Computed values

## Ba2CuGa3Ge4 in P-4m2, neutral Ge interstitial, 30-atom cell
HSE06 hybrid DFT results
near-Fermi-level density of states (DOS, window half-width ≈ 0.4 eV): 0.240 states/eV per atom

## La3Pd6Zn2Al in P-3m1
DFT (PBEsol) results
volume per atom: 20 Å³ per atom

## L12 Ag3In, aluminum atom occupying an indium lattice site, 1 in 8
r2SCAN meta-GGA results
remark: doubtful
near-Fermi-level density of states (DOS, window half-width ≈ 0.4 eV): 0.307 states/eV per atom

## ScV2B6 in P6/mmm, manganese atom occupying a vanadium lattice site, 1 in 12
r2SCAN meta-GGA results
remark: doubtful
spin polarization near the Fermi level: 1.62 %
total magnetic moment per cell: 4.584 μ_B
largest single-site spin moment (m_max): 3.271 μ_B

## Co2Pt2Cu in Imm2, (010) surface, 7.2 Å film
r2SCAN meta-GGA results
electron work function: 4.9 eV

## 1T-titanium disulfide, isolated sheet, 2 layers
DFT-LDA results
cleavage energy Ecl: 0.4 J/m^2

## Si2GeSn in Fmm2, (010) surface, 14.5 Å film, hydrogen-capped
HISS results
calculated energy band gap: 1.1 eV

## Mn2FePdNi2 in P4mm
DFT (PBEsol) results
magnetic moment: 2.0 μB per atom

## Ba5Sb3 in P63/mcm, neutral barium vacancy (14-fold site), 32-atom cell
DFT (PBEsol) results
near-Fermi-level density of states (DOS, window half-width ≈ 0.4 eV): 0.441 states/eV per atom

## Cr2C in R-3m, P substituting for C, 25% P
r2SCAN meta-GGA results
a-axis length: 2.982 Å
c-axis length: 12.09 Å
mean dopant-site bond length (CN = 6): 2.199 Å
lattice volume change on a per-atom basis: 7.261 %

## FeNiCu2 in P4mm
DFT-LDA results
remark: doubtful: it includes the strain energy of another functional's geometry
enthalpy of formation: 0.1 eV per atom

## La3FeAl3Si2 in P31m, Ge substituting for Si, 1 in 6
PET-MAD-S 1.6 (machine-learned potential) results
energy of substitution: -0.4 eV

## Mn2Ga2Se5 in P-3m1
optB86b-vdW results
remark: not the ground state
near-Fermi-level density of states (DOS, window half-width ≈ 0.2 eV): 0.253 states/eV per atom
largest single-site spin moment (m_max): 4.158 μ_B

## CsNaZnS2, (001)-cut slab, about 8 Å thick (on the ordered crystal's own axes), with Te for the outermost S
HSEsol results
ionisation energy: 5.3 eV

## Cs2PdTe2 in Immm, (010) surface, 12.3 Å film
DFT (PBEsol) results
ionisation energy: 3.9 eV

## AgCu2PSe4 in I-42m, cobalt atom occupying a copper lattice site, 1 in 8
HSE06 hybrid DFT results
remark: doubtful: the moment doesn't fit the electron count, so bands are partly filled on this k-mesh
calculated largest gap near EF: 1.113 eV
calculated ε(lowest unoccupied) − ε(highest occupied): 0.000 eV
total magnetic moment per cell: 2.25 μ_B
largest single-site spin moment (m_max): 2.343 μ_B